First-principles data

Q: What does r2SCAN+SOC give for monoclinic As2Ga4InN2Sb (Cm, #8) (remark: doubtful: it includes the strain energy of another functional's geometry)?
A: The formation energy is -0.21 eV/atom.

Task: estimate the DFT-HSE06 result for tetragonal CsF3Li2 (I4/mmm, #139).
Answer: formation energy -2.88 eV/atom

Q: What does DFT-HSE06 give for orthorhombic AlMn3Sn2 (Cmmm, #65) (remark: not the ground state)?
A: The formation energy is 0.02 eV/atom.

Task: estimate the DFT-PBEsol result for trigonal AgAuTe2 (P3m1, #156).
Answer: formation energy 0.10 eV/atom

Task: estimate the r2SCAN+rVV10 result for monoclinic As4NbSe4Ta3 (Pm, #6).
Answer: formation energy -0.52 eV/atom

Task: estimate the DFT-PBEsol result for CdMg2S2Se (Imm2).
Answer: formation energy -1.11 eV/atom

Q: What does DFT-PBEsol give for monoclinic AlIn3S6 (Cm, #8)?
A: The formation energy is -0.66 eV/atom.

Task: estimate the RPA@r2SCAN result for monoclinic AuCsKP (P2_1/m, #11).
Answer: formation energy -0.52 eV/atom